r2SCAN meta-GGA predicts that CuV3O8 (P-1) has a net moment of 0.0 μB/atom.

r2SCAN+rVV10 predicts that Cu2HgSiTe4 (Pmn21) (NM calculation) has an energy of formation of -0.1 eV/atom.